With DFT-r2SCAN, we obtain for Bi substituting for Pd in PdIn [Pm-3m] (1 in 16) an electronic density of states near the Fermi level (within about 0.4 eV) of 0.319 states/eV per atom.
With DFT-r2SCAN, we obtain for the tetragonal Ni2PtFe(100) surface [I-4m2, tetragonal] (slab thickness = 3.6 Å) a nearest-neighbor distance averaged over all atoms of 2.445 Å, a slab thickness d between the centres of the outermost atoms of 1.984 Å and a shortest interatomic distance of 2.423 Å.